DFT results

Compound & Space group & System & Theory & DOS within ~0.4 eV of E_F [states/eV per atom] \\
\hline
Sr2AuAl & R3m & neutral Sr vacancy (site 2 of 2), 52-atom cell & DFT-PBEsol & 0.822 \\
Sc₃Se & P1, triclinic & - & DFT (LDA) & 1.248 \\